## hexagonal MoPtS4 [P-6m2, #187]
GFN1-xTB (tight binding) results
remark: doubtful: it relaxed to a cell whose proportions differ from the given one's by over 8%
minimum optical phonon frequency ω_min at the Γ point (imaginary modes negative): -114.4 cm⁻¹

## orthorhombic B3RhV3 [Cmcm, #63]
DFT (PBE) results
unit-cell edge length a: 3.121 Å
cell parameter along the b axis: 8.297 Å
unit-cell edge length c: 10.85 Å

## TaS [P63/mmc]
SCAN results
E_form: -0.7 eV/atom

## trigonal Al2AsBi [P3m1, #156]
mBJ results
remark: doubtful: the gap is so narrow that the bands may be inverted
hole conductivity effective mass (directional harmonic mean): 0.160 m₀

## tetragonal EuNb2O6 [P4/mmm, #123], -2% uniaxial strain parallel to [001]
DFT (PBEsol) results
largest atomic spin magnetic moment: 6.411 μB
energy relative to the unstrained structure: 6.705 meV atom⁻¹
tension-positive uniaxial stress: -7.983 GPa

## monoclinic O7SiSnY2 [Cm, #8]
r2SCAN+rVV10 results
E_form: -3.1 eV/atom

## tetragonal ordered Sr0.5Ca0.5ZrO3 [P4mm, #99]
r2SCAN meta-GGA results
mean atomic volume: 14 Å³/atom

## tetragonal Ni2OSe [P4/mmm, #123], keeping the Ni2SO lattice
DFT (PBE) results
net magnetic moment μ: 0.0 μ_B/atom

## cubic MnRh [Pm-3m, #221]
DFT-LDA results
near-E_F spin polarization: 80.50 %
largest atomic spin magnetic moment: 3.572 μB
experiment: MnRh (tetragonal CuAu (L1_0) type, P4/mmm): ordered moment 2.3 μB (for Mn, 77 K, neutron diffraction)

## tetragonal ordered MgHf0.5Zr0.5O3 [P4/mmm, #123]
DFT (PBE) results
remark: doubtful: it includes the strain energy of another functional's geometry
E_form: -2.6 eV/atom

## MgCoTe2 [P-4m2]
revPBE results
remark: not the ground state; doubtful
near-E_F spin polarization: -30.62 %
Hill-averaged shear modulus G_H: 13.50 GPa
VRH-averaged elastic modulus E: 36.16 GPa
C11: 61.93 GPa
C12: 21.06 GPa
C13: 30.69 GPa

## hexagonal CoMnP [P-62m, #189]
DFT (PBE) results
DOS within ~0.2 eV of E_F: 0.521 states/eV per atom
near-E_F spin polarization: -34.52 %
largest atomic spin magnetic moment: 2.732 μB